1. Ni9Si2Sb (P4/mmm): r2SCAN crystal density 8.79 g/cc, decomposition energy (negative if stable) 27 meV per atom, atomisation energy per atom 4.79 eV atom⁻¹, total density of states (TDOS) at EF 0.33 per eV per atom
2. Th3Pd2Ge4 (C2/m): r2SCAN crystal density 10.06 g/cc, decomposition energy (negative if stable) -26 meV per atom, atomisation energy per atom 5.53 eV atom⁻¹, total density of states (TDOS) at EF 0.38 per eV per atom
3. Ba2ZrS4 (I4/mmm): r2SCAN crystal density 4.18 g/cc, decomposition energy (negative if stable) -3 meV per atom, atomisation energy per atom 5.31 eV atom⁻¹
4. Sc4TiNi5 (Cmmm): r2SCAN crystal density 5.71 g/cc, atomisation energy per atom 4.84 eV atom⁻¹, total density of states (TDOS) at EF 0.754 per eV per atom
5. AgAu7Al2 (I4/mmm): r2SCAN crystal density 14.20 g/cc, decomposition energy (negative if stable) 5 meV per atom, atomisation energy per atom 3.59 eV atom⁻¹, total density of states (TDOS) at EF 0.29 per eV per atom
6. CsCu2Cl3 (Cmcm): r2SCAN+rVV10 crystal density 4.15 g/cc, decomposition energy (negative if stable) 31 meV per atom, atomisation energy per atom 3.37 eV atom⁻¹
7. HfNi2B2 (I4/mmm): r2SCAN crystal density 10.44 g/cc, decomposition energy (negative if stable) 32 meV per atom, atomisation energy per atom 6.29 eV atom⁻¹, total density of states (TDOS) at EF 0.50 per eV per atom
8. double perovskite Tb2NiMnO6: r2SCAN+U crystal density 8.03 g/cc, decomposition energy (negative if stable) -49 meV per atom
9. Ca3Ni7B2 (R-3m): r2SCAN crystal density 5.80 g/cc, decomposition energy (negative if stable) -31 meV per atom, atomisation energy per atom 4.57 eV atom⁻¹, total density of states (TDOS) at EF 0.21 per eV per atom
10. spinel MgSc2S4: r2SCAN crystal density 2.66 g/cc, decomposition energy (negative if stable) -14 meV per atom, atomisation energy per atom 5.15 eV atom⁻¹
11. Ti5Sn3O (P63/mcm): r2SCAN crystal density 6.78 g/cc, decomposition energy (negative if stable) 13 meV per atom, atomisation energy per atom 4.93 eV atom⁻¹, total density of states (TDOS) at EF 0.61 per eV per atom
12. MnFe7 (Im-3m): r2SCAN crystal density 7.64 g/cc, decomposition energy (negative if stable) 64 meV per atom, atomisation energy per atom 4.42 eV atom⁻¹, total density of states (TDOS) at EF 0.59 per eV per atom
13. Cu5S4 (I-42m): r2SCAN crystal density 5.03 g/cc, decomposition energy (negative if stable) 5 meV per atom, atomisation energy per atom 3.75 eV atom⁻¹, total density of states (TDOS) at EF 0.65 per eV per atom
14. BaSiF6 (R-3): r2SCAN crystal density 4.47 g/cc, atomisation energy per atom 5.34 eV atom⁻¹ [experiment: BaSiF6 (R-3m): density = 4.279 g/cm³]
15. Ca3GaN (Pm-3m): r2SCAN crystal density 2.96 g/cc, decomposition energy (negative if stable) 49 meV per atom, atomisation energy per atom 3.48 eV atom⁻¹, total density of states (TDOS) at EF 0.61 per eV per atom
16. Ba3SrSb2O9 (P-1): r2SCAN crystal density 5.99 g/cc, decomposition energy (negative if stable) -42 meV per atom, atomisation energy per atom 5.11 eV atom⁻¹
17. Ra2CoNi4Ge4 (C2/m): r2SCAN crystal density 7.76 g/cc, decomposition energy (negative if stable) 47 meV per atom, atomisation energy per atom 4.15 eV atom⁻¹, total density of states (TDOS) at EF 0.53 per eV per atom
18. InZr3N2 (P6_3/mmc): r2SCAN crystal density 7.39 g/cc, decomposition energy (negative if stable) 26 meV per atom, atomisation energy per atom 6.28 eV atom⁻¹, total density of states (TDOS) at EF 0.48 per eV per atom
19. NdFe6Ga6 (Immm): r2SCAN crystal density 7.88 g/cc, decomposition energy (negative if stable) 38 meV per atom, total density of states (TDOS) at EF 0.52 per eV per atom
20. BeZnSi2P4 (I-42m): r2SCAN crystal density 2.99 g/cc, decomposition energy (negative if stable) 29 meV per atom, atomisation energy per atom 3.92 eV atom⁻¹
21. K2NaAlF6 (Fm-3m): r2SCAN crystal density 3.04 g/cc, decomposition energy (negative if stable) -47 meV per atom, atomisation energy per atom 4.64 eV atom⁻¹ [experiment: density = 2.99 g/cm³ (elpasolite, measured specific gravity)]
22. zinc-blende BeS (F-43m): r2SCAN crystal density 2.36 g/cc, atomisation energy per atom 4.60 eV atom⁻¹ [experiment: density = 2.36 g/cm³ (cubic, 298 K), cohesive energy = 824 kJ/mol, or 4.27 eV per atom (heats of formation)]
23. BaSrO2 (R-3m): r2SCAN crystal density 5.57 g/cc, decomposition energy (negative if stable) 23 meV per atom, atomisation energy per atom 5.22 eV atom⁻¹
24. ZnAl2GeN4 (I-42m): r2SCAN+rVV10 crystal density 4.77 g/cc, decomposition energy (negative if stable) 9 meV per atom, atomisation energy per atom 5.08 eV atom⁻¹